At the PBE level, Gd$_3$MnCl [P3m1] shows an E$_{form}$ of -0.60 eV atom⁻¹. According to r²SCAN, tetragonal YCuBi₂ [P4/nmm, No. 129] has an E$_{form}$ of -0.47 eV atom⁻¹. At the r²SCAN level, lithium scandate (LiScO$_2$) [I4$_1$/amd] shows an E$_{form}$ of -3.24 eV atom⁻¹. At the r²SCAN level, Ti$_2$MnFeCo$_4$ [R$\bar{3}$m] shows an E$_{form}$ of -0.35 eV atom⁻¹. At the r²SCAN level, CrRhPt2 [P4/mmm] shows an E$_{form}$ of -0.29 eV atom⁻¹. According to r²SCAN+rVV10, tetragonal Cs₂PdI₂Cl₄ [I4/mmm, No. 139] has an E$_{form}$ of -1.36 eV atom⁻¹. Experiment gives Ag2PtCl6 (Fm-3m) a formation enthalpy of -527 kJ/mol (single crystal, 298 K). At the LDA level, Ag2PtCl6 [P-31m] shows an E$_{form}$ of -0.63 eV atom⁻¹. According to r²SCAN, lithium orthogermanate (Li$_4$GeO$_4$) [P$\bar{4}$3m] has an E$_{form}$ of -2.01 eV atom⁻¹.